Computed values

Task: estimate the DFT-r2SCAN result for a lutetium substitutional on tin (LuSn) in NaCl-type SeSn (1 in 16) (remark: doubtful).
Answer: substitution energy -3.0 eV

Q: What does DFT (LDA) give for a neutral Ag vacancy (site 4 of 5) in NiAg5Cu6Sn4 (space group Pm) (32-atom cell)?
A: The density of states within about 0.4 eV of the Fermi level is 0.337 states/eV per atom.

Task: estimate the PBEsol+DMFT result for Cl₃CsMn (space group Pm-3m).
Answer: largest lasting moment of a d shell in the paramagnet 4.844 μB and largest instantaneous moment of a d shell 4.860 μB

Task: estimate the DFT-r2SCAN result for Nb₂Pd₂Pt (space group Cmcm).
Answer: formation energy -0.4 eV per atom

Task: estimate the DFT-r2SCAN result for a neutral missing yttrium atom (VY) in Al₃Ge₂MnY₃ (space group P-62m) (27-atom cell) (remark: not the ground state).
Answer: mean outward shift of the defect site's first shell of neighbours -0.039 Å and largest shift of a host atom 0.084 Å

Q: What does vdW-DF3-opt1 give for a neutral missing ruthenium atom (VRu) (site 2 of 3) in P₂Ru₃Ti (space group Pmc2₁) (24-atom cell, from the pure elements) (remark: doubtful: it includes the strain energy of another functional's geometry)?
A: The formation energy is 2.0 eV.

Q: What does DFT-r2SCAN give for F₄IrO₂Rb₂ (110) (space group C2/m) (5.2 Å film)?
A: The ionization energy is 4.2 eV.

Task: estimate the PET-OMat-S (machine-learned potential) result for CrN₅Ti₂Zr₂ (space group I4mm) (remark: not the ground state; without LO-TO splitting).
Answer: highest zone-center phonon 599 cm⁻¹

Task: estimate the DFT-HSE06 result for a bromine substitutional on chlorine (BrCl) (1-fold site) in Cl₂CuH₄O₄Pb₂ (space group P4mm) (1 in 4).
Answer: lattice constant a 5.912 Å, lattice constant c 5.693 Å, mean distance from the doped site to its nearest neighbour 2.667 Å and change in volume per atom 2.354 %

Q: What does DFT (LDA) give for Ag substituting for Si in NiSi2 (space group Fm-3m) (1 in 16)?
A: The density of states within about 0.4 eV of the Fermi level is 0.260 states/eV per atom.

Task: estimate the DFT (LDA) result for the (100) surface of CaCoSi (space group P4/nmm) (17.4 Å film).
Answer: work function 3.5 eV

Task: estimate the MACE-MPA-0 (machine-learned potential) result for the neutral oxygen interstitial (Oᵢ) in Al₄Rh₃Ru (space group Pmmm) (32-atom cell, from the pure elements).
Answer: formation energy 0.9 eV